With PBEsol, we obtain for Rh_Pt in Cu3Au-type Pt3Ti (1/24 substitution) a DOS within ~0.4 eV of EF of 0.628 states/eV per atom. With PBEsol, we obtain for a neutral Y interstitial in Y2Ru3CoSi4 (space group P-4m2) (30-atom cell) a DOS within ~0.4 eV of EF of 0.475 states/eV per atom. Calculations on Cr_Ti in orthorhombic IrTiSi (space group Pnma, #62) (1/8 substitution) with HSE06 (remark: doubtful: the cell isn't fully relaxed) yield a DOS within ~0.4 eV of EF of 0.292 states/eV per atom, a DOS spin polarization near EF of -24.02 %, a total spin moment ms of the cell of 1.689 μB and a largest single-site spin moment (m_max) of 3.420 μB. Calculations on monoclinic Al2MgGeO6(0 0 1) (space group C2/c, #15) (10.0-Å-thick slab) with HISS yield a computed direct band gap of 5.416 eV.